At the PBEsol + a Boltzmann size-effect model level, full-Heusler LiIrGa₂ (no grain boundaries, completely diffuse surface scattering, orientation average) (remark: not checked against measurements; its bulk resistivity comes from a calculation that missed its lab check) shows a 295 K resistivity of a 5 nm-thick film of 24.6 μΩ-cm, a 295 K resistivity of a 10 nm-thick film of 20.5 μΩ-cm, a 295 K resistivity of a 20 nm-thick film of 18.5 μΩ-cm and a 295 K resistivity of a 50 nm-thick film of 17.4 μΩ-cm.